Calculated properties

* O vacancy near the interface of a-HfO2 on ML WS2, 1.1 Å into the amorphous HfO2 from interface 1, at a site bonded to 2 Hf: HSE06+D3(BJ) (remark: one site in one model; shallow levels aren't counted; the defect moves or rebonds away from this site; a lower structure may be missing) charge state of lowest formation energy for E_F from E_v to E_c of monolayer WS2 2 e